DFT results

formula, space group, case, method, remark, result
Cs2NaYCl6, "Fm-3m, #225", -, GGA-PBEsol, -, calculated smallest valence-to-conduction band gap at the same k-point 5.035 eV
In5P3As2, "Imm2, #44", -, PET-OMAD-S+D3(BJ) (machine-learned potential), -, θ_D from elastic constants 262.9 K
Sr3Mn2O8, "R-3m, #166", -, LAK, doubtful: it includes the strain energy of another functional's geometry, ΔH_f -2.57 eV per atom
Fe3Ni3C2, "C2, #5", -4.5% uniaxial strain along [001], PET-OMat-S (machine-learned potential), -, "strain energy per atom 12.01 meV per atom; uniaxial stress (+ tensile, − compressive) -8.570 GPa"
RhCu, P-6m2, -, r²SCAN, doubtful: it includes the strain energy of another functional's geometry, ΔH_f 0.09 eV per atom
ZrAlPb2, Pmma, -, DFT-LDA, -, calculated density 9.640 g/cc; mean nearest-neighbour (NN) spacing 2.984 angstrom; unit cell dimension a 8.312 angstrom; b lattice parameter 4.245 angstrom; lattice constant c 5.200 angstrom; average nearest-neighbor distance at the 12-coordinate Al site 3.221 angstrom
AgCuCd, "Imma, #74", +1.5% uniaxial strain along [001], PET-OMat-S (machine-learned potential), -, "strain energy per atom 0.413 meV per atom; uniaxial stress (+ tensile, − compressive) 0.513 GPa"
RuAs, "P6_3/mmc, #194", -, r²SCAN, -, average volume per atom 15.9 Å³ per atom